With DFT-r2SCAN, we obtain for Y2Co2Al (space group Cmmm) a ħω_p of 2.97 eV, an rms Fermi velocity ⟨v_F²⟩^(1/2) of 3.85 ×10⁵ m/s, a resistivity–mean free path product (ρλ) of 22.7 ×10⁻¹⁶ Ω m², a smallest principal plasma frequency of 2.30 eV, an ω$_p$,max of 3.78 eV and a resistivity–mean free path product along the best axis of 15.3 ×10⁻¹⁶ Ω m². With DFT-r2SCAN, we obtain for ScPt$_5$Sb (space group No. 123) a ħω_p of 2.46 eV, an rms Fermi velocity ⟨v_F²⟩^(1/2) of 5.66 ×10⁵ m/s, a resistivity–mean free path product (ρλ) of 51.8 ×10⁻¹⁶ Ω m², a smallest principal plasma frequency of 2.20 eV, an ω$_p$,max of 2.90 eV and a resistivity–mean free path product along the best axis of 41.5 ×10⁻¹⁶ Ω m². With DFT-r2SCAN, we obtain for Au$_{14}$GeSb (space group No. 38) a ħω_p of 5.68 eV, an rms Fermi velocity ⟨v_F²⟩^(1/2) of 8.97 ×10⁵ m/s, a resistivity–mean free path product (ρλ) of 14.6 ×10⁻¹⁶ Ω m², a smallest principal plasma frequency of 5.39 eV, an ω$_p$,max of 5.89 eV and a resistivity–mean free path product along the best axis of 13.8 ×10⁻¹⁶ Ω m². With DFT-r2SCAN, we obtain for LaYMg2 (space group P4/mmm) a ħω_p of 2.84 eV, an rms Fermi velocity ⟨v_F²⟩^(1/2) of 2.86 ×10⁵ m/s, a resistivity–mean free path product (ρλ) of 19.2 ×10⁻¹⁶ Ω m², a smallest principal plasma frequency of 2.83 eV, an ω$_p$,max of 2.85 eV and a resistivity–mean free path product along the best axis of 18.1 ×10⁻¹⁶ Ω m².